Simulation summary

crystal & method & remark & E_ad, free-atom reference (negative for exothermic adsorption) [eV] \\
\hline
single Mo adatom on a single pseudomorphic layer of Ru on Ir(111) & RPBE & the same calculation in r2SCAN+rVV10 missed its lab check on metal adatoms; the added element's arrangement is assumed & -5.283 \\
single Rh adatom on bare C54-TiSi2(001) & r2SCAN+rVV10 & this method missed its lab check on metal adatoms; the adatom is metastable, as it's lower once it enters or rearranges the surface; the thin slab distorts; the surface is metastable, as it has a lower form & -6.342 \\